Simulation summary

Compound & Symmetry & Case & Theory & Remark & Net moment [μB per atom] \\
\hline
CoAs$_2$O$_6$(10-11) & P-31m & 9.1 Å thick & HISS & not the ground state & 0.33 \\
InRuI$_6$ & C2 & - & rev-vdW-DF2 & - & 0.12 \\
Fe$_3$Ti$_2$Zr(110) & P4/mmm & 8.4 Å thick & r²SCAN & doubtful & 0.39 \\
Cu$_2$AgNi(11-20) & R3m & 3.9 Å thick & HISS & - & 0.25 \\